Computed values

FeRhNi4 (Amm2, orthorhombic) by GGA-PBEsol → optical reflectivity at a wavelength of 589 nm 71.26 %, index of refraction at 589 nm 2.850, k at 589 nm 4.984, index of refraction at 193 nm 1.150, k at 193 nm 1.924